Formula, Symmetry, Case, Functional, Remark, Result
Te, -, "(001) slab, around 10 angstroms thick, outermost tellurium swapped out for sulfur", PBE+SOC, -, E_vac − EF 6.3 eV
SnGeSeTe, P2_1/m, -, DFT-LDA, -, directionally averaged hole effective mass (harmonic mean) 0.357 m_0
CoNi2Si6 (cobalt nickel silicide), I4/mmm, "(1 0 0) facet, slab thickness = 5.7 Å", DFT (PBE), -, E_vac − EF 4.8 eV
WMo2S6 (tungsten molybdenum sulfide), Cm, "2D form, 2-layer-thick film", PBE+D3(BJ), -, calculated bandgap 1.2 eV
YSc2AlN4, Pmmm, -, DFT (r2SCAN), -, me* 0.28 m_0
ZnSiSb2, R3m, -, DFT (PBEsol), doubtful: it includes the strain energy of another functional's geometry, formation energy from the elements 0.2 eV atom⁻¹
Ga4AlAs5 (gallium aluminum arsenide), I-4, "point defect Al_{As}× (next to 1 Al and 3 Ga), 30-atom supercell, elemental reference states", DFT (PBE), -, defect formation energy 2.8 eV
Ba2Ag2CS, P-6m2, "As substituting for C, 1 in 4", PET-MAD-S 1.6 (machine-learned potential), -, substitutional energy -4.8 eV
ScInN2, R-3m, "(11-20) surface, 6.6 Å film", DFT (PBE), -, mean nearest-neighbour (NN) spacing 2.130 Å; separation of the film's two opposite outermost atomic planes 4.801 Å; shortest interatomic distance 2.070 Å
CsRb3Pd2Bi2As2, Amm2, -, DFT-LDA, -, formation energy from the elements -0.5 eV atom⁻¹
MgGa3, P63/mmc, "Al substituting for Mg, 1 in 6", SCAN, doubtful, average DOS within approximately ±0.4 eV of the Fermi level 0.414 states/eV per atom
CSi4, C2/m, -, DFT (PBE), -, average DOS within approximately ±0.2 eV of the Fermi level 0.097 states/eV per atom
pyrite-type MgF2, -, "point defect O_{F}, 1 in every 16 substituted", DFT (PBEsol), -, a-axis lattice constant 4.950 Å; average nearest-neighbor distance at the 3-coordinate dopant site 2.041 Å; atomic volume change ΔΩ/Ω0 0.587 %
hcp Co, P6_3/mmc, "(0001) facet, slab thickness = 6.0 Å", PW91, -, average DOS within approximately ±0.2 eV of the Fermi level 1.246 states/eV per atom; spin polarization near the Fermi level -74.89 %; maximum site-projected spin moment 1.654 Bohr magnetons
Mg3ZnO4 (magnesium zinc oxide), Cmmm, "point defect v_{Zn}×, 32-atom supercell, elemental reference states", vdW-DF-cx, doubtful: it includes the strain energy of another functional's geometry, defect formation energy 5.7 eV
ZrSSe, P3m1, "sheet, 1 layer", PBE+D3(BJ), -, mean nearest-neighbour (NN) spacing 2.600 Å; vertical height h between the lowest and highest atoms 3.048 Å; a-axis lattice constant 3.696 Å